DFT results

crystal  space group  method  magnetization M [μB/atom]
Sc4PtAl  F-43m, No. 216  r2SCAN meta-GGA  0.17
CuAsF6  P-31c, No. 163  r2SCAN meta-GGA  0.00
ZrCo3  R-3m, No. 166  r2SCAN meta-GGA  0.92
PdPt4  Immm  r2SCAN meta-GGA  0.27
Ac3MnGa2O9  C2/m, No. 12  r2SCAN+U  0.27
La4CuO7  C2/m, No. 12  r2SCAN meta-GGA  0.00
MnCo3P4  Pm, No. 6  r2SCAN meta-GGA  0.07
K2TaCl6  Fm-3m, No. 225  r2SCAN+rVV10  0.11
Ni14GaGe  P4/mmm  r2SCAN meta-GGA  0.51
Cs2U3ReO12  R-3m, No. 166  r2SCAN+U  0.00
FeNi12Cu3  P4/mmm, No. 123  r2SCAN meta-GGA  0.65
Sr2Cr(CO3)F5  P21/c, No. 14  r2SCAN+U  0.25
MoMn2GeN  P4/mbm  r2SCAN meta-GGA  0.00
Tl2Cu2US4  C2/m, No. 12  r2SCAN meta-GGA  0.22
Ti4Pd5Al  Pmmm  r2SCAN meta-GGA  0.00
KNiUSe3  Cmcm, No. 63  r2SCAN+rVV10  0.17
La3CoGa5  P-62m  r2SCAN meta-GGA  0.00
ScZr2Ir4Zn  R-3m, No. 166  r2SCAN meta-GGA  0.11
CdMn3Br8  R-3m, No. 166  r2SCAN+U+rVV10  0.00
RbCeSiS4  P21, No. 4  r2SCAN+rVV10  0.14
Rb2CoPd2S4  Fmmm, No. 69  r2SCAN+rVV10  0.00
Sr2ZnPtO6  P21/c, No. 14  r2SCAN meta-GGA  0.20
AlVO3  Pnma, No. 62  r2SCAN+U  0.40
ZrFe5Al7  Imm2, No. 44  r2SCAN meta-GGA  0.78
La2Fe3IrGe4  P-4m2, No. 115  r2SCAN meta-GGA  0.00
MnWF6  R-3, No. 148  r2SCAN+U  0.38
V4Mn2Al3C3  C2/c, No. 15  r2SCAN meta-GGA  0.42
Be3Mn4Si3O12S  P-43n, No. 218  r2SCAN+U  0.00
Ti6CuGa2  P-62m  r2SCAN meta-GGA  0.00
Fe7Co  Pmmm, No. 47  r2SCAN meta-GGA  2.54
Sc3ZrO  Cm  r2SCAN meta-GGA  0.00
Li3Tl3VCl8  R-3m, No. 166  r2SCAN+U+rVV10  0.20